First-principles data

SiO2 (space group P6222), at 4 GPa; r²SCAN; enthalpy relative to the P63/mmc structure -90.42 meV/atom
HfNbCN (space group #10); SevenNet-l3i5 (machine-learned potential); energy relative to the R3m order 17.46 meV/atom
Cs2LiLaCl6 (space group #123), -2% biaxial strain in the (001) plane; GGA-PBE; volume 31 Å³ per atom
ZrTiSi2 (space group #26), +1% uniaxial strain along [100]; CHGNet 0.3.0 (machine-learned potential); energy relative to the unstrained cell 0.377 meV/atom; uniaxial stress, positive in tension 0.679 GPa